Simulation summary

* wurtzite Al0.86Sc0.14N(0001) capacitor with shorted MoSi2(110) electrodes, 8 cation planes thick, ordered alloy with zigzag chains of the rarer cation, tetragonal MoSi2 strained to fit the film, abrupt single-domain model: RPBE on r2SCAN+rVV10 geometries (remark: the same calculation in HSE06 missed its lab check; the electrode is strained by up to 7.5%; an electrode reconstructed) electron barrier (interface that the polarization points away from) 1.61 eV, electron barrier (interface that the polarization points toward) 1.86 eV, hole barrier (interface that the polarization points away from) 2.01 eV, hole barrier (interface that the polarization points toward) 1.75 eV
* TaC/Zn0.67Mg0.33O/TaC stack in short circuit ((0001)-oriented wurtzite film, C-terminated (111) electrodes), ferroelectric: 8 cation layers, single domain, ordering: zigzag minority-cation chains, electrodes: rock-salt TaC strained to the ferroelectric, interfaces: abrupt: PBEsol on r2SCAN+rVV10 geometries (remark: the same calculation in HSE06 missed its lab check; a band edge is near the Fermi level in r2SCAN+rVV10, so carriers may spill into the film) electron barrier (interface that the polarization points away from) -0.98 eV, electron barrier (interface that the polarization points toward) 0.72 eV, hole barrier (interface that the polarization points away from) 2.57 eV, hole barrier (interface that the polarization points toward) 0.87 eV
* NiAl(110)/Pca2_1-ZrO2(001)/NiAl(110) heterostructure under short-circuit boundary conditions, 8 cation layers, mismatch taken up by straining the CsCl-type NiAl, abrupt interfaces, no domain walls, P = 0 taken at cubic fluorite: RPBE on r2SCAN+rVV10 geometries (remark: the same calculation in HSE06 missed its lab check; the electrode is strained by up to 7.8%; an electrode reconstructed) electron barrier (interface that the polarization points toward) 1.04 eV
* (001)-oriented polar orthorhombic ZrO2 (space group Pca2_1) between short-circuited (110)-oriented tungsten electrodes, 8 cation planes thick, bcc W strained to fit the film, abrupt single-domain model, polarization counted from cubic fluorite, with 1/2 O removed for each outermost cation at its top interface, polarized away from the top interface: PBEsol on r2SCAN+rVV10 geometries (remark: the same calculation in HSE06 missed its lab check) electron barrier (interface that the polarization points away from) 1.14 eV, electron barrier (interface that the polarization points toward) 1.62 eV, hole barrier (interface that the polarization points away from) 2.71 eV, hole barrier (interface that the polarization points toward) 2.24 eV
* shorted FeCAP made of (001)-oriented Pca21 HfO2 and (111)-oriented, carbon-terminated TiC electrodes, 8 cation planes thick, rock-salt TiC strained to fit the film, single domain, polarization counted from cubic fluorite: RPBE on r2SCAN+rVV10 geometries (remark: the same calculation in HSE06 missed its lab check; an electrode reconstructed; an interface reacted) electron barrier (interface that the polarization points away from) 1.68 eV, electron barrier (interface that the polarization points toward) 2.84 eV, hole barrier (interface that the polarization points away from) 2.99 eV, hole barrier (interface that the polarization points toward) 1.83 eV
* (001)-oriented polar orthorhombic HfO2 (space group Pca2_1) between short-circuited (110)-oriented molybdenum electrodes, monodomain film of 10 cation layers, body-centered cubic molybdenum strained to match it, abrupt interfaces, cubic fluorite as the nonpolar reference: RPBE on r2SCAN+rVV10 geometries (remark: the same calculation in HSE06 missed its lab check) electron barrier (interface that the polarization points away from) 1.78 eV, electron barrier (interface that the polarization points toward) 2.20 eV, hole barrier (interface that the polarization points away from) 2.79 eV, hole barrier (interface that the polarization points toward) 2.37 eV
* a shorted capacitor of polar (Pca21) Hf0.5Zr0.5O2 (001) between W(110) electrodes, 8 cation planes thick, ordered alloy, bcc W strained to fit the film, abrupt single-domain model, polarization counted from cubic fluorite, with Sc in place of all the outermost cations and 1/2 O removed for each outermost cation at its top interface, polarized toward the top interface: RPBE on r2SCAN+rVV10 geometries (remark: the same calculation in HSE06 missed its lab check; the film became distorted at an interface) electron barrier (interface that the polarization points away from) 1.23 eV, electron barrier (interface that the polarization points toward) 0.71 eV, hole barrier (interface that the polarization points away from) 2.91 eV, hole barrier (interface that the polarization points toward) 3.43 eV
* shorted FeCAP made of (001)-oriented Pca21 Hf0.5Zr0.5O2 and (111)-oriented, titanium-terminated TiN electrodes, 8 cation planes thick, ordered alloy, rock-salt TiN strained to fit the film, abrupt single-domain model, polarization counted from cubic fluorite, with 1 O removed for each outermost cation at its top interface, polarized away from the top interface: TASK on r2SCAN+rVV10 geometries (remark: the same calculation in HSE06 missed its lab check; the film became distorted at an interface) electron barrier (interface that the polarization points toward) 0.56 eV
* short-circuited Rh(111)/Hf0.5Zr0.5O2(111)/Rh(111) capacitor with the film in the ferroelectric Pca2_1 phase, 6 cation planes thick, ordered alloy, fcc Rh strained to fit the film, abrupt single-domain model, polarization counted from cubic fluorite, with 1/2 O removed and 1/2 F added for each outermost cation at its top interface, polarized toward the top interface: PBEsol on r2SCAN+rVV10 geometries (remark: the same calculation in HSE06 missed its lab check) electron barrier (interface that the polarization points away from) 1.76 eV, electron barrier (interface that the polarization points toward) 1.72 eV, hole barrier (interface that the polarization points away from) 2.24 eV, hole barrier (interface that the polarization points toward) 2.28 eV
* a shorted capacitor of polar (Pca21) Hf0.5Zr0.5O2 (001) on Ti-ended TiN(111) and under Pd(111), 8 cation planes thick, ordered alloy, rock-salt TiN and fcc Pd strained to fit the film, abrupt single-domain model, polarization counted from cubic fluorite, polarized away from the top interface: r2SCAN+rVV10 (remark: the same calculation in HSE06 missed its lab check; the top electrode is strained by up to 5.4%; the film became distorted at an interface) electron barrier (interface that the polarization points away from) 2.12 eV, electron barrier (interface that the polarization points toward) 0.43 eV, hole barrier (interface that the polarization points away from) 2.43 eV, hole barrier (interface that the polarization points toward) 4.11 eV
* a shorted capacitor of polar (Pca21) Hf0.5Zr0.5O2 (001) between Mo(110) electrodes, 8 cation planes thick, ordered alloy, bcc Mo strained to fit the film, abrupt single-domain model, polarization counted from cubic fluorite, with W in place of the metal of the electrode's first plane at its top interface, polarized toward the top interface: PBEsol on r2SCAN+rVV10 geometries (remark: the same calculation in HSE06 missed its lab check) electron barrier (interface that the polarization points away from) 1.32 eV, electron barrier (interface that the polarization points toward) 1.73 eV, hole barrier (interface that the polarization points away from) 2.73 eV, hole barrier (interface that the polarization points toward) 2.32 eV
* a shorted capacitor of polar (Pca21) HfO2 (001) between Ti-ended TiN(111) electrodes, 8 cation planes thick, rock-salt TiN strained to fit the film, abrupt single-domain model, polarization counted from cubic fluorite, with 1/2 O removed and 1/2 F added for each outermost cation at its top interface, polarized toward the top interface: HSE06 band edges on the r2SCAN+rVV10 line-up (remark: this method missed its lab check) electron barrier (interface that the polarization points away from) 1.52 eV, electron barrier (interface that the polarization points toward) 1.39 eV, hole barrier (interface that the polarization points away from) 4.61 eV, hole barrier (interface that the polarization points toward) 4.74 eV
* NbN/Al0.86Sc0.14N/NbN stack in short circuit ((0001)-oriented wurtzite film, Nb-terminated (111) electrodes), ferroelectric: 8 cation layers, single domain, ordering: zigzag minority-cation chains, electrodes: rock-salt NbN strained to the ferroelectric, interfaces: abrupt: HSE06 band edges on the r2SCAN+rVV10 line-up (remark: this method missed its lab check) electron barrier (interface that the polarization points away from) 1.40 eV, electron barrier (interface that the polarization points toward) 2.43 eV, hole barrier (interface that the polarization points away from) 3.50 eV, hole barrier (interface that the polarization points toward) 2.46 eV
* a shorted capacitor of polar (Pca21) HfO2 (001) between W(110) electrodes, 8 cation planes thick, bcc W strained to fit the film, abrupt single-domain model, polarization counted from cubic fluorite, with 1/2 O added and 1/2 H added for each outermost cation at its top interface, polarized away from the top interface: r2SCAN+rVV10 (remark: the same calculation in HSE06 missed its lab check) electron barrier (interface that the polarization points away from) 2.06 eV, electron barrier (interface that the polarization points toward) 2.37 eV, hole barrier (interface that the polarization points away from) 2.91 eV, hole barrier (interface that the polarization points toward) 2.60 eV
* a shorted capacitor of polar (Pca21) Hf0.5Zr0.5O2 (001) on Ti-ended TiN(111) and under Nb-ended NbN(111), 8 cation planes thick, ordered alloy, rock-salt TiN and rock-salt NbN strained to fit the film, abrupt single-domain model, polarization counted from cubic fluorite, polarized away from the top interface: spin-polarized r2SCAN+rVV10 on geometries relaxed without spin (remark: the same calculation in HSE06 missed its lab check; an electrode reconstructed; the film became distorted at an interface) electron barrier (interface that the polarization points away from) 0.99 eV, electron barrier (interface that the polarization points toward) 0.39 eV, hole barrier (interface that the polarization points away from) 3.59 eV, hole barrier (interface that the polarization points toward) 4.19 eV
* short-circuited W(110)/wurtzite Al0.67Sc0.33N(0001)/W(110) capacitor, 8 cation planes thick, ordered alloy with zigzag chains of the rarer cation, bcc W strained to fit the film, abrupt single-domain model, with 2/3 N added for each outermost cation at its top interface, polarized away from the top interface: r2SCAN+rVV10 (remark: the same calculation in HSE06 missed its lab check; an electrode reconstructed) electron barrier (interface that the polarization points away from) 1.91 eV, electron barrier (interface that the polarization points toward) 1.44 eV, hole barrier (interface that the polarization points away from) 1.34 eV, hole barrier (interface that the polarization points toward) 1.81 eV
* a shorted capacitor of wurtzite Al0.86B0.14N (0001) between Ti-ended TiN(111) electrodes, 8 cation planes thick, ordered alloy with zigzag chains of the rarer cation, rock-salt TiN strained to fit the film, single domain: r2SCAN+rVV10 (remark: the same calculation in HSE06 missed its lab check; an interface reacted) electron barrier (interface that the polarization points away from) 1.80 eV, electron barrier (interface that the polarization points toward) 2.30 eV, hole barrier (interface that the polarization points away from) 3.32 eV, hole barrier (interface that the polarization points toward) 2.82 eV
* short-circuited SrNbO3/PbTiO3/SrNbO3 (001) capacitor with a tetragonal P4mm film and NbO2-terminated electrodes, 17 cation planes thick, ending in PbO, cubic perovskite SrNbO3 strained to fit the film, started as one domain, polarity named as it started: RPBE on r2SCAN+rVV10 geometries (remark: the same calculation in HSE06 missed its lab check; the film split into two opposed domains, so its polarization and field are only means; the relaxation didn't fully converge; sensitive to the k-mesh; sensitive to spin; carriers spilled into the film in r2SCAN+rVV10, so barriers and fields reflect a pinned band edge, not the interface; rough, as the potential in the film isn't linear) electron barrier (interface that the polarization points away from) -0.53 eV, electron barrier (interface that the polarization points toward) -0.68 eV, hole barrier (interface that the polarization points away from) 2.13 eV, hole barrier (interface that the polarization points toward) 2.29 eV
* short-circuited V/BaTiO3/V heterostructure (tetragonal P4mm film, all layers (001)-oriented), 17 cation planes thick, ending in BaO, bcc V strained to fit the film, started as one domain, polarity named as it started: LDA on r2SCAN+rVV10 geometries (remark: the same calculation in HSE06 missed its lab check; the electrode is strained by up to 5.9%; the film split into two opposed domains, so its polarization and field are only means; carriers spilled into the film in r2SCAN+rVV10, so barriers and fields reflect a pinned band edge, not the interface; rough, as the potential in the film isn't linear) electron barrier (interface that the polarization points away from) -0.46 eV, electron barrier (interface that the polarization points toward) -0.48 eV, hole barrier (interface that the polarization points away from) 2.17 eV, hole barrier (interface that the polarization points toward) 2.19 eV
* shorted capacitor of tetragonal (P42/nmc) ZrO2 (100) between O-ended IrO2(100) electrodes, 8 cation planes thick, clamped to the polar phase's lattice, pseudocubic indices, fourfold axis in the plane along the polar phase's long axis, rutile IrO2 strained to fit the film, single domain: PBEsol on r2SCAN+rVV10 geometries (remark: the same calculation in HSE06 missed its lab check) electron barrier (mean of both interfaces) 2.01 eV, hole barrier (mean of both interfaces) 1.94 eV
* short-circuited Pt(111)/Hf0.5Zr0.5O2(111)/Pt(111) capacitor with the film in the ferroelectric Pca2_1 phase, 6 cation planes thick, ordered alloy, fcc Pt strained to fit the film, abrupt single-domain model, polarization counted from cubic fluorite, with 1 O added for each outermost cation at its top interface, polarized toward the top interface: r2SCAN+rVV10 (remark: the same calculation in HSE06 missed its lab check; an electrode reconstructed) electron barrier (interface that the polarization points away from) 2.61 eV, electron barrier (interface that the polarization points toward) 3.36 eV, hole barrier (interface that the polarization points away from) 2.01 eV, hole barrier (interface that the polarization points toward) 1.26 eV
* a shorted capacitor of tetragonal (P4mm) PbZr0.5Ti0.5O3 (001) between Rh(001) electrodes, 16 cation planes thick, ending in (Zr,Ti)O2 below and PbO above, ordered alloy, fcc Rh strained to fit the film, single domain, polarized away from the top interface: PBEsol on r2SCAN+rVV10 geometries (remark: the same calculation in HSE06 missed its lab check; the electrode is strained by up to 6.0%; an interface reacted) electron barrier (interface that the polarization points away from) 1.02 eV, electron barrier (interface that the polarization points toward) 0.59 eV, hole barrier (interface that the polarization points away from) 1.37 eV, hole barrier (interface that the polarization points toward) 1.80 eV
* short-circuited Pt(111)/wurtzite Al0.67Sc0.33N(0001)/Pt(111) capacitor, 8 cation planes, ordered alloy with zigzag chains of the minority cation, fcc Pt strained to the film, abrupt single-domain model, first metal plane of the top electrode replaced by W, polarization pointing toward the top interface: HSE06 band edges on the r2SCAN+rVV10 line-up (remark: this method missed its lab check; an electrode reconstructed) electron barrier (interface that the polarization points away from) 2.15 eV, electron barrier (interface that the polarization points toward) 1.88 eV, hole barrier (interface that the polarization points away from) 2.01 eV, hole barrier (interface that the polarization points toward) 2.28 eV
* short-circuited Ir/PbTiO3/Ir heterostructure (tetragonal P4mm film, all layers (001)-oriented), 16 cation planes thick, ending in TiO2 below and PbO above, fcc Ir strained to fit the film, abrupt single-domain model, polarized toward the top interface: HSE06 band edges on the r2SCAN+rVV10 line-up (remark: this method missed its lab check) electron barrier (interface that the polarization points away from) 1.20 eV, electron barrier (interface that the polarization points toward) 1.47 eV, hole barrier (interface that the polarization points away from) 1.76 eV, hole barrier (interface that the polarization points toward) 1.49 eV